| compound | space group | case | functional | remark | result |
|---|---|---|---|---|---|
| amorphous TiO2 with 4.1 OH per nm² | - | reaction [C5H13O2Si]* + Ru(tmm)(CO)3 → [C5H13O2Si]Ru(tmm)(CO)2* + CO (Ru(tmm)(CO)3 = tricarbonyl(trimethylenemethane)ruthenium) at a full inhibitor layer of trimethoxy(propyl)silane (bound by Si(nPr)(OMe)3 + H* → SiC5H13O2* + CH4O; 2.0 per nm²), 1.46 nm² cell | ωB97M-V//r²SCAN+rVV10 | not checked against measurements; one patch of a glass that a learned potential made | reaction energy (from the separated reactants to the adsorbed products) 0.39 eV; reaction energy (from the separated reactants to the separated products) 0.60 eV |
| Σ3 (112)[1-10] symmetric tilt CSL boundary in CsCl-type NiAl with Ni substituted by Ta | - | area per solute atom of 0.80 nm² | DFT (PBEsol) | not checked against measurements | Rice-Wang change in the work of separation per solute atom (negative if embrittling) (solute left where the cleavage finds it) 0.25 eV |
| gaseous RuBr2(CO)4 | - | name: dibromotetracarbonylruthenium | ωB97M-V without VV10//ωB97X-D3(BJ) | - | dipole moment 5.21 D |
| layer of C adatoms on the Mo/N-terminated β-Mo2N(001) surface | - | surface cell area 1.08 nm² | r²SCAN+rVV10//rev-vdW-DF2 | not checked against measurements | mean formation energy per adsorbate (0.9 per nm², against CH4(g) and H2(g)) 0.73 eV; mean formation energy per adsorbate (3.7 per nm², against CH4(g) and H2(g)) 0.82 eV; mean formation energy per adsorbate (5.6 per nm², against CH4(g) and H2(g)) 1.00 eV |
| bare m-ZrO2(-111) surface | - | ordered monolayer of the thiol C11H24S (R-SH → RS* + H*, R = undecyl, H* on a surface anion), 2.25 molecules/nm², 1 per cell | r²SCAN+rVV10 on rev-vdW-DF2 geometries | not checked against measurements | reaction energy per molecule (from the uncoated surface and the gas, negative if favourable) -2.51 eV |
| SnCl + HCl abstraction channel of the gas-phase H + SnCl2 reaction | - | - | ωB97X-D3(BJ) | - | Hirshfeld charge on the Sn in the first product 0.26 e; H-Cl distance (new bond in the second product) 1.28 Å; H-Cl Mayer bond order (new bond in the second product) 0.99 |
| Hf(NMe2)4 adsorbed on a free monolayer of h-BN | - | non-dissociative adsorption, θ = 0.74 nm⁻² | r²SCAN+rVV10 | not checked against measurements | adsorption energy (negative if bound) -0.65 eV |
| carbon | Fd-3m | Cu(C), defect conc. 1E20/cm3, q = -1, 2 unpaired e⁻, excl. free-carrier scattering | HSE06 (partly with r²SCAN force constants) + T-matrix and Boltzmann transport | the same calculation in r2SCAN missed its lab check on dopants that give free carriers; leaves out scattering by the defect's spin or reorientation; rough, as its spin state depends on the k-points | mean phonon-defect scattering rate from the force-constant change alone (4 THz) 2.0 ns⁻¹; mean phonon-defect scattering rate from the force-constant change alone (6 THz) 15 ns⁻¹; mean phonon-defect scattering rate from the force-constant change alone (8 THz) 84 ns⁻¹; mean phonon-defect scattering rate from the force-constant change alone (12 THz) 280 ns⁻¹; mean phonon-defect scattering rate from the force-constant change alone (16 THz) 200 ns⁻¹; mean phonon-defect scattering rate from the force-constant change alone (24 THz) 110 ns⁻¹ |
| dissociation of NbFCl4⁻ into NbFCl3⁻ and Cl in the gas phase | - | - | ωB97M-V//ωB97X-D3(BJ) | not checked against measurements | dissociation energy at 0 K 3.90 eV |
| reaction Ru(EtCp)(dmpd)* → Ru(CH3C(CH)CHC(CH2)CH3)(EtCp)* + H* on Ru(0001) precovered with 1.3 (EtCp) per nm² | - | 1.59 nm² cell, dmpd: 2,4-dimethylpentadienyl | r²SCAN+rVV10//rev-vdW-DF2 | the same calculation in rev-vdW-DF2 missed its lab check on clean surfaces' barriers; the barrier may be too high, as the path starts above the reactants' lowest state | activation barrier from the adsorbed reactant 0.69 eV; energy of the transition state less that on the clean surface, both relative to the gas 0.75 eV |
| Ta(110) with 3.3 Cl/nm² on the terrace | - | etch step *TaCl4 + *Cl → TaCl5(g) (the Ta is an adatom, and takes Cl from the terrace), 1.23 nm² surface cell | RPBE//r²SCAN+rVV10 | not checked against measurements | reaction energy (to the separated products) 2.83 eV |
| gaseous Ti(SiH3)(OMe)3 | - | name: trimethoxo(silyl)titanium | binary-encounter-Bethe (BEB) theory on Hartree-Fock orbitals with an ωB97M-V threshold | not checked against measurements; Hartree-Fock's electronic state may differ from DFT's | total electron-impact ionization cross section at 10 eV 0.290 Å²; total electron-impact ionization cross section at 12 eV 0.693 Å²; total electron-impact ionization cross section at 15 eV 2.59 Å²; total electron-impact ionization cross section at 20 eV 6.53 Å²; total electron-impact ionization cross section at 30 eV 13.0 Å²; total electron-impact ionization cross section at 50 eV 18.6 Å² |